DFT results

HSE gives C on O's site next to interstitial H in alpha-quartz SiO2 (P3221) (charge 0, spin 1/2, about C1 symmetry, nucleus: C with 1 H at 1.08 Å and 2 Si at 1.80 Å, part of the defect and with the most spin) a principal ¹³C hyperfine coupling constant of smallest magnitude of -7.10 MHz, a ¹³C hyperfine tensor eigenvalue with the second-largest absolute value of -7.24 MHz, a ¹³C hyperfine principal value Azz (largest in magnitude) of 210 MHz and a core spin-polarisation contribution to the ¹³C Fermi contact term of -82.6 MHz.